First-principles data

Calculations on a Si atom occupying a Zr lattice site next to a Cl atom occupying an O lattice site (Si_Zr–Cl_O) in monoclinic zirconium oxide (P21/c, #14) (charge 0, spin 1/2, on the O site with 3 Zr at a mean 2.09 Å, about C1 symmetry, nucleus: Si with 5 O at 1.72 to 1.86 Å and 1 Cl at 2.35 Å, part of the defect, 4.67 Å from the atom with the most spin) with DD-PBE0 on HSE06 geometries (remark: this charge is never the stable one) yield a net unpaired spin inside the atomic Voronoi polyhedron of 0.000 electrons.
With rev-vdW-DF2, we obtain for the Ru(CH3C(CH)C(CH2)CH3) adspecies on (110)-oriented RuAl ending in a mixed Al/Ru layer (remark: some starts fell apart, so it may be short-lived) a q_ads (Bader) of -1.08 e, a work function change upon adsorption at one adsorbate per 1.01 nm² of -0.68 eV and a wavenumber of the stiffest harmonic adsorbate mode of 3035 cm^-1.
Calculations on the etch step (*O)SiF3 + HCl(g) → *OH + SiClF3(g) (HCl breaking the last Si-O back bond; once the site has reacted with 2 HF) on α-cristobalite SiO2(101) with 4.9 NH2 per nm² (1.63 nm² cell) with RPBE//r2SCAN+rVV10 (remark: r2SCAN+rVV10 missed its lab check on barriers; a higher saddle may lie on the way; a proton is already shared or passed in the adsorbed state; the surface is metastable, as it has a lower form) yield a reaction barrier measured from the adsorbed initial state of 1.89 eV.
Calculations on the aqueous equilibrium [Co(C10H12N2O8)(H2O)]²⁻ ⇌ [Co(C10H12N2O8)(OH)]³⁻ + H⁺ (ligand, in any protonation state: ethylenediaminetetraacetate) with ωB97M-V/SMD//B3LYP-D4 with 12 explicit outer waters (remark: this method missed its lab check; the method's mean absolute error on like measurements is 1.6 log units) yield a −log Ka at 25 °C of 14.5 and a standard molar Gibbs energy of reaction at 25 °C of 83.0 kJ/mol.
Calculations on a Cl atom (in Cl3Ti; bonded to Ti; one of 3 alike) of the adsorbed product of the step TiCl4 → TiCl3* + Cl* on clean (110)-oriented GaAs surface (adsorbed at an areal density of 0.74/nm²) with r2SCAN on r2SCAN+rVV10 geometries (remark: the product may have lower forms; less sure, as electrons probably drifted into a level that the hole pulls down) yield a Bader charge on core-ionised Cl, counting the hole's positive charge of 0.04 e and a Bader electron gain ΔN of the adsorbate in response to core ionization (overestimates the transferred charge) of 0.36.
Calculations on a N-site vacancy next to a Ca atom occupying an Al lattice site (V_N–Ca_Al) in wurtzite aluminium nitride (minimum-energy configuration at every charge state) with r²SCAN (remark: not checked against measurements) yield a lowest of the three principal elastic dipole components, charge +1, Fermi level pinned to the VBM (positive = lattice dilation) of 12.5 eV, an intermediate principal double-force moment of the defect (elastic dipole, positive = expansive), charge +1, Fermi level at the top of the valence band of 15.1 eV and a highest elastic dipole principal value for the defect with charge +1, Fermi level at the top of the valence band (expansion positive) of 16.5 eV.
Calculations on Al migration by the interstitial mechanism in α-quartz GeO2 (P3121) (path: the lowest for long-range travel, charge +1) with GGA-PBEsol (remark: not checked against measurements) yield a migration barrier of 2.22 eV, an activation volume for migration (positive when the barrier increases with pressure) of -30.0 Å3, a slope of migration energy vs. tensile biaxial strain in the (001) plane of 103 meV/%, a lower limit over orientations of the slope of hopping barrier versus tensile strain, uniaxial loading along [100] of 3 meV/% and a (∂Em/∂ε)_max over orientations, uniaxial stress along [100], tension positive of 75 meV/%.
With HSE06, we obtain for an In atom occupying a Hf lattice site (In_Hf) in orthorhombic hafnium dioxide (HfO2) (Pca21, #29) (charge 0, spin 1/2, about C1 symmetry, nucleus: O with 2 Hf at 2.04 to 2.14 Å, 1 O at 2.32 Å and 1 In at 2.47 Å, with the most spin) (remark: a lower, rearranged state exists; the electron may be partly the host's own) a principal component of A(¹⁷O) with the smallest absolute value of 41.3 MHz, a ¹⁷O principal hyperfine coupling constant (middle by magnitude) of 42.8 MHz, a principal component of A(¹⁷O) with the largest absolute value of -214 MHz and a core-polarization contribution to the ¹⁷O isotropic hyperfine coupling constant of 73.4 MHz.
Calculations on a Ga atom (neighbours O at 1.81, 1.83 and 1.83 Å; H at 1.62 Å; nearest metal Ga at 2.93 Å; 1.62 Å from the defect) at an O vacancy holding one H (charge +1; as H on metal; the missing O was bonded to 3 Ga; nearest metals Ga at 1.6 Å, Ga at 1.9 Å, Ga at 2.3 Å, Ga at 3.2 Å and Ga at 3.6 Å) in amorphous Ga-Zn oxide (Ga:Zn = 5:1) with HSE06 ΔSCF on r2SCAN geometries (remark: not checked against measurements; a learned potential made the glass; includes a lasting rearrangement of the glass; without the cell's charged background, about 0.2 eV higher per unit of positive charge) yield a Ga 2p core-level shift (CLS) from the mean Ga binding energy in the pristine film of 0.08 eV.
Calculations on Cd on Ta's site in TaC (Fm-3m) (rich limits set by the pure elements or spontaneous vacancies, ignoring other compounds) with r²SCAN (remark: not checked against measurements) yield a solution energy of Cd under Ta-rich conditions, relative to bulk Cd of 4.27 eV and a solution energy of Cd under C-rich conditions, relative to bulk Cd of 3.64 eV.
With HSE06 (partly with r2SCAN force constants) + T-matrix and Boltzmann transport, we obtain for H on P's site in zinc-blende BP (F-43m) (charge -1, 1 unpaired electron, H relaxed off the site, no free-carrier scattering, 1e20 defects/cm³) (remark: the same calculation in r2SCAN missed its lab check on dopants that give free carriers; leaves out scattering by the defect's spin or reorientation; from a small supercell, whose images affect the defect strongly) an average inverse relaxation time for phonon-defect scattering at 1.5 THz of 0.26 ns⁻¹, an average inverse relaxation time for phonon-defect scattering at 2 THz of 0.82 ns⁻¹, an average inverse relaxation time for phonon-defect scattering at 3 THz of 4.5 ns⁻¹, an average inverse relaxation time for phonon-defect scattering at 4 THz of 17 ns⁻¹, an average inverse relaxation time for phonon-defect scattering at 6 THz of 110 ns⁻¹ and an average inverse relaxation time for phonon-defect scattering at 8 THz of 150 ns⁻¹.
Calculations on the reaction OH* + H2S → SH* + H2O (surface group's replacement) on wurtzite-phase ZnO(0001) ALD starting surface with 5.6 bridging hydroxyls (OH) per nm² (1.08 nm² slab cell) with r2SCAN+rVV10 (remark: the polar slab has an unscreened field; the saddle covers only a later part of the step) yield a d(Zn–S) at the TS (bond formed) of 2.69 Å, a TS bond distance H-O, shorter of the two bonds formed in the reaction of 0.96 Å, a TS bond distance H-O, longer of the two bonds formed in the reaction of 1.38 Å, a R(S-H) in the transition-state geometry, bond broken of 3.45 Å, a R(O-H) in the transition-state geometry, bond broken of 1.08 Å and a length of the shortest of 3 scissile Zn–O bonds in the TS geometry of 2.01 Å.
With ωB97M-V//ωB97X-D3(BJ), we obtain for gaseous P(iPr)3 (name: triisopropylphosphine) a P 3p AO contribution to the ionized MO (vertical ionization) of 67 %, a C 2p AO contribution to the ionized MO (vertical ionization) of 14 %, a P 3s AO contribution to the ionized MO (vertical ionization) of 11 %, a H 1s AO contribution to the ionized MO (vertical ionization) of 5 % and a r_rms of the orbital vacated on vertical ionisation of 1.7 Å.
With r2SCAN+rVV10, we obtain for a short-circuited TiB2(0001)/HfO2(001)/TiB2(0001) capacitor with a polar Pca2_1 film and Ti-terminated electrodes (monodomain ferroelectric 8 cation layers thick, AlB2-phase TiB2 strained to be commensurate with it, sharp interfaces, zero of polarization at cubic fluorite) (remark: not checked against measurements) a fraction of the bulk out-of-plane polarization retained at the center of the film of 93 %.
With RPBE//rev-vdW-DF2, we obtain for MoH2Cp2 adsorbed on Si-terminated tetragonal MoSi2(112) precovered with 6.1 Cl per nm² (simulation cell of 1.65 nm² in the surface plane) (remark: the same calculation in rev-vdW-DF2 missed its lab check on clean surfaces; the surface itself rearranges; includes a transfer of charge that depends on the cell, and is probably overstated; the search may have missed a lower arrangement of the layer; may include a further rebuilding of the surface) an Ead (negative = bound) of -0.14 eV.
With G0W0@ωB97X-D3(BJ)//ωB97X-D3(BJ), we obtain for gaseous Mo(CO)2(NO) (name: dicarbonyl(nitrosyl)molybdenum) (remark: not checked against measurements) an ionisation energy of occupied level 13, counted from the highest, degenerate levels grouped of 20.8 eV, an ionisation energy of occupied level 14, counted from the highest, degenerate levels grouped of 21.4 eV, an ionisation energy of occupied level 15, counted from the highest, degenerate levels grouped of 33.9 eV and an ionisation energy of occupied level 16, counted from the highest, degenerate levels grouped of 34.8 eV.
Calculations on the band of the Mo-F stretch of F bonded to Mo and Rh (mixed with the skeletal bend at Rh bonded to F and 9 Rh; the lower in wavenumber of 2 such; one mode per cell) at the reacting site after the step MoF6 → MoF5* + F* on adsorbate-free Rh(111) (lateral cell size 1.0 nm²) with GGA-PBEsol (remark: not checked against measurements; the product may have lower forms) yield an IR intensity per cell with the field normal to the surface of 0.1 km/mol.
With r²SCAN, we obtain for an extra Ca atom in phosphosilicate glass with one P to eight Si (Fermi level at mid-gap) (remark: not checked against measurements; the glass is a bond-switching model; no lower charge was tried) a preferred charge state of 0.00 e.
With harmonic transition-state theory on r2SCAN+rVV10//rev-vdW-DF2, we obtain for Si3H8(ads) → SiH3SiH2SiH2(ads) + H(ads) on acac-precovered (1.9 nm⁻²) Ni/Si-terminated NiSi(111) (1.54 nm² cell, acac: acetylacetonate) (remark: the same calculation in rev-vdW-DF2 missed its lab check on clean surfaces' barriers) a log10 of the backward rate constant in site⁻¹ s⁻¹ at 300 °C and unit coverages of -1.1 and a log10(reaction probability per collision from the gas) at 300 °C, site blocking by the layer ignored of -2.5.
Calculations on the reaction 4 TiCpCl3(g) + 2 SiH4(g) → TiSi2(s) + 3 TiCl4(g) + 26/3 C2H2(g) + 8/3 CH4(g) with ωB97M(2) with measured sublimation enthalpies and rev-vdW-DF2's formation energy of the solid (remark: the same calculation in ωB97M-V missed its lab check) yield a heat of reaction at 298 K (ΔH) of 16.84 eV.
Calculations on a Ga atom (bonded to 4 O and 1 H; to 4 O without the defect; 1.97 Å from the defect) at an O vacancy holding one H (charge -1; as H on metal; the missing O was bonded to 3 Ga; nearest metals Ga at 2.0 Å, Ga at 2.0 Å, Ga at 2.6 Å, Ga at 2.7 Å and Ga at 3.0 Å) in Ga2O3 with an amorphous structure with r²SCAN (remark: not checked against measurements; a learned potential made the glass; metals trap two of the electrons; without the cell's charged background, about 0.2 eV higher per unit of positive charge; with the core hole its sign may differ) yield a ΔEB(Ga 1s, initial state) with respect to the pristine-film Ga average of -0.06 eV and an initial-state Ga 1s core-level binding energy shift relative to the same atom in the defect-free structure of -0.11 eV.
Calculations on interstitial Pt in alpha-Al2O3 (R-3c) (net spin 0 μB at charge +4 and 1 μB at charge +3) with HSE06 (remark: the same atoms are lower as another defect; an unsure charge correction; such values missed their lab check) yield a Franck–Condon relaxation energy in charge state +4 after a vertical transition from charge state +3 of 1.73 eV, a Huang–Rhys factor S for relaxation in charge state +4 from the geometry of charge state +3 of 22, an energy of the effective phonon mode at charge +4, 1D configuration coordinate for the +4/+3 transition of 71 meV, a Franck–Condon relaxation energy in charge state +3 after a vertical transition from charge state +4 of 1.81 eV, a Huang–Rhys factor S for relaxation in charge state +3 from the geometry of charge state +4 of 25 and an energy of the effective phonon mode at charge +3, 1D configuration coordinate for the +4/+3 transition of 65 meV.
With LAK ΔSCF on r2SCAN geometries, we obtain for an In atom (with a share of the trapped electrons; neighbours O at 2.10, 2.25, 2.25, 2.44 and 2.44 Å; nearest metal In at 2.78 Å; 3.85 Å from the defect) at interstitial H (charge -1; as a hydroxyl; nearest metals In at 2.7 Å, In at 2.7 Å, In at 2.9 Å, In at 3.3 Å and In at 3.3 Å) in amorphous In-Zn oxide (In:Zn = 5:1) (remark: not checked against measurements; a learned potential made the glass; metals trap two of the electrons, and in HSE06 such forms are almost never as stable as charge +1; includes a lasting rearrangement of the glass; without the cell's charged background, about 0.2 eV higher per unit of positive charge) an In 3d core-level shift (CLS) from the mean In binding energy in the pristine film of -0.15 eV.
With LAK on r2SCAN geometries, we obtain for O-doped Ge (Fd-3m, 3.12 at.% substitutional O, 1.4×10²¹ cm⁻³) (periodic array of neutral dopants, at the undoped r2SCAN lattice, site symmetry mm2, no spin-orbit coupling, conduction band edge taken at L) (remark: not checked against measurements; the host is distorted throughout the cell; another form is close in energy, and other methods may prefer it; its carriers are neither clearly free nor bound) an EC(doped) − EC(undoped) with the host cores aligned of 0.086 eV, a band-unfolding weight of the CBM state of 75 % and an O-projected weight of the conduction-band edge of 1.0 %.